Calculated properties

Calculations on As<sub>2</sub>Ba<sub>2</sub>Pd (C2/m, monoclinic) with r²SCAN+rVV10 yield an optical dielectric constant (real part, 633 nm) of 5.9 and an ε<sub>2</sub> at 633 nm of 9.8.

Calculations on La3Ru2Ga3 (C2/m) with r²SCAN yield an optical dielectric constant (real part, 633 nm) of -0.47 and an ε<sub>2</sub> at 633 nm of 23.

Calculations on Hf<sub>6</sub>PtSn<sub>2</sub> (P-62m, hexagonal) with r²SCAN yield an optical dielectric constant (real part, 633 nm) of 0.19 and an ε<sub>2</sub> at 633 nm of 22.

Calculations on Al<sub>3</sub>CaPt (Pnma, orthorhombic) with r²SCAN yield an optical dielectric constant (real part, 633 nm) of -2.5 and an ε<sub>2</sub> at 633 nm of 18.

Calculations on BRu<sub>6</sub>W<sub>2</sub> (Fm-3m, cubic) with r²SCAN yield an optical dielectric constant (real part, 633 nm) of -1.4 and an ε<sub>2</sub> at 633 nm of 53.

With r²SCAN, we obtain for CuSe (F-43m, cubic) an optical dielectric constant (real part, 633 nm) of -5.7 and an ε<sub>2</sub> at 633 nm of 1.3.

Calculations on TiAgAuZn (F-43m) with r²SCAN yield an optical dielectric constant (real part, 633 nm) of 1.1 and an ε<sub>2</sub> at 633 nm of 12.

With r²SCAN, we obtain for Ca<sub>2</sub>Ge<sub>3</sub>SnZn<sub>4</sub> (P-4m2, tetragonal) an optical dielectric constant (real part, 633 nm) of 10 and an ε<sub>2</sub> at 633 nm of 22.

With r²SCAN, we obtain for AuCu<sub>4</sub>Pt (Pmmm, orthorhombic) an optical dielectric constant (real part, 633 nm) of -9.7 and an ε<sub>2</sub> at 633 nm of 16.

With r²SCAN, we obtain for CaNi2As2 (I4/mmm) an optical dielectric constant (real part, 633 nm) of 1.8 and an ε<sub>2</sub> at 633 nm of 15.

With r²SCAN, we obtain for Ge<sub>2</sub>PSe<sub>3</sub>Y<sub>6</sub> (C2/m, monoclinic) an optical dielectric constant (real part, 633 nm) of 5.6 and an ε<sub>2</sub> at 633 nm of 9.1.

With r²SCAN, we obtain for GePt<sub>3</sub> (Cmcm, orthorhombic) an optical dielectric constant (real part, 633 nm) of -2.9 and an ε<sub>2</sub> at 633 nm of 22.

With r²SCAN, we obtain for ZrTiGa6 (P4/mmm) an optical dielectric constant (real part, 633 nm) of -1.9 and an ε<sub>2</sub> at 633 nm of 18.

With r²SCAN, we obtain for GaPd<sub>4</sub>Sn<sub>2</sub>Sr (R-3m, rhombohedral) an optical dielectric constant (real part, 633 nm) of -6.0 and an ε<sub>2</sub> at 633 nm of 12.

With r²SCAN, we obtain for AuPtZr (I4mm, tetragonal) an optical dielectric constant (real part, 633 nm) of 13 and an ε<sub>2</sub> at 633 nm of 11.

With r²SCAN, we obtain for Fe<sub>2</sub>Si<sub>2</sub>Th (I4/mmm, tetragonal) an optical dielectric constant (real part, 633 nm) of 1.9 and an ε<sub>2</sub> at 633 nm of 18.